First-principles data

We ran HSEsol on a (100)-oriented surface of LiSrBi [Pnma] (16.2 Å thick film) (remark: doubtful: it includes the strain energy of another functional's geometry) and found that its surface energy is 0.8 J/m2.

When the (100) surface of TiBi2 [Fddd] (8.6 Å film) is calculated with vdW-DF3-opt1 (remark: doubtful: it includes the strain energy of another functional's geometry), the surface energy is 0.9 J/m2.

We ran GGA-PBEsol on Nb4W3 [C2/m] and found that its calculated band gap is 0.0 eV.

When the (11-20) surface of Zr2TiNbN4 [P-6m2] (4.6 Å film) is calculated with BEEF-vdW (remark: doubtful: it includes the strain energy of another functional's geometry), the surface energy is 2.4 J/m2.

We ran SOGGA on Fe substituting for Ni (site 2 of 7) in PdNi7Ge4 [Pm] (1 in 14) and found that its density of states within about 0.4 eV of the Fermi level is 0.510 states/eV per atom.

We ran GGA-PBEsol on Ru substituting for Ta in ZnTa2O6 [P42/mnm] (1 in 8) and found that its calculated gap between filled and empty levels is 0.541 eV.

When TiSiGe [Fdd2] is calculated with WC, the density of states within about 0.2 eV of the Fermi level is 0.371 states/eV per atom.

When beryllium substituting for silicon (Be_Si) (site 2 of 2) in SiO2 [Ibam] (1 out of 12) is calculated with GGA-PBEsol, the net spin moment of the cell is 2 μB and the largest spin moment on one atom is 0.369 μB.

We ran HSE on Hg2Mg2Zn2SSe5 [Cm] and found that its density is 5.439 g/cm³, its mean distance to the nearest neighbour is 2.499 Å, its lattice constant a is 13.81 Å, its lattice constant b is 4.169 Å, its lattice constant c is 11.82 Å and its β of the conventional cell is 115.3 °.

We ran GGA-PBEsol on nickel substituting for gold (Ni_Au) in δ-AuSn [P63/mmc] (1 out of 16) and found that its substitution energy is 0.0 eV.

When Y2CuS2Te2O14 [P-1] is calculated with optPBE-vdW (remark: doubtful: it includes the strain energy of another functional's geometry), the formation energy is -2.0 eV/atom.

We ran rVV10 on the (0001) surface of UPt3 [P63/mmc] (5.0 Å film) and found that its net magnetic moment is 0.4 μB/atom.

We ran r²SCAN on a slab cut parallel to the (110) plane of SrCaPtAu (~8 Å thick) (remark: doubtful) and found that its density of states within about 0.2 eV of the Fermi level is 0.408 states/eV per atom.

We ran r²SCAN on a neutral barium vacancy (V_Ba) (site 4 of 4) in Ba7Sb4O [C2/m] (periodic cell with 36 atoms) and found that its mean outward shift of the defect site's first shell of neighbours is 0.395 Å and its largest shift of a host atom is 0.733 Å.

We ran rev-vdW-DF2 on zinc substituting for tantalum (Zn_Ta) in TaS2 [R-3m] (12.5% Zn-doped) (remark: doubtful) and found that its density of states within about 0.4 eV of the Fermi level is 0.376 states/eV per atom.

We ran GGA-PBEsol on a (100)-oriented surface of LaPtInGa2 [P4/nmm] (8.8 Å thick film) and found that its density of states within about 0.2 eV of the Fermi level is 0.609 states/eV per atom.

When Heusler MgNi2Sb is calculated with r²SCAN, the density of states within about 0.4 eV of the Fermi level is 0.426 states/eV per atom.

We ran TPSS on Ir substituting for Cu in CuAlTe2 [I-42d] (1 in 8) and found that its calculated widest gap near the Fermi level is 0.712 eV and its calculated gap between filled and empty levels is 0.000 eV. Experiment gives undoped CuAlTe2 (chalcopyrite, I-42d) a band gap of 2.06 eV (300 K).

When the (100) surface of Sc2Ru3Al [Cmmm] (10.8 Å film) is calculated with rev-vdW-DF2, the work function is 4.5 eV.

When Ag3PTe2S2 [Pc] is calculated with HSE, the formation energy is -0.2 eV/atom.

We ran PET-OMat-S (machine-learned potential) on a neutral Co-on-In antisite (7-fold site) in Co3In7 [Im-3m] (40-atom cell, In-rich) and found that its formation energy is 1.0 eV.

When lutetium substituting for vanadium (Lu_V) in monazite-type LaVO4 (1 out of 4) is calculated with r²SCAN, the calculated gap between filled and empty levels is 1.065 eV.

We ran r²SCAN on oxygen substituting for nitrogen (O_N) (next to 5 Sc and 1 Y) in YScN2 [C2/m] (1 out of 16) and found that its lattice constant a is 10.49 Å, its lattice constant b is 4.732 Å, its lattice constant c is 9.360 Å, its mean distance from the doped site to its 6 nearest neighbours is 2.377 Å and its change in volume per atom is -0.368 %.

We ran MACE-MPA-0 (machine-learned potential) on a (010)-oriented surface of Ca3YHf2As6 [C2/m] (17.8 Å thick film) and found that its surface energy is 1.0 J/m2.

We ran GGA-PBEsol on a neutral magnesium vacancy (V_Mg) (site 2 of 3) in Mg5MnS6 [C2/m] (36-atom supercell, referenced to the pure elements) and found that its formation energy is 3.2 eV.

We ran GGA-PBEsol on the (111) surface of PuGe3 [Pm-3m] (9.7 Å film) (remark: not the ground state) and found that its surface energy is 1.0 J/m2.

We ran r²SCAN on scandium substituting for copper (Sc_Cu) in 2H delafossite CuAlO2 (1 out of 8) and found that its lattice constant a is 2.851 Å, its lattice constant c is 11.48 Å, its mean distance from the doped site to its 2 nearest neighbours is 2.001 Å and its change in volume per atom is 2.072 %.

We ran r2SCAN+D3(BJ) on TiGeTe4 [Cmc21] and found that its mean electron effective mass is 0.44 m_e.

We ran MACE-MPA-0 (machine-learned potential) on Ge substituting for P in GaAlPAs [P3m1] (1 in 9) and found that its substitution energy is 1.5 eV.

When TaCrAlC [P63mc] is calculated with HSE (remark: doubtful: it includes the strain energy of another functional's geometry), the formation energy is -0.1 eV/atom.

When PdPtGe [I-4m2] is calculated with WC, the density of states within about 0.4 eV of the Fermi level is 0.310 states/eV per atom.

When ScHf4Rh5 [P4/mmm] is calculated with DFT-LDA (remark: doubtful: it includes the strain energy of another functional's geometry), the formation energy is -0.9 eV/atom.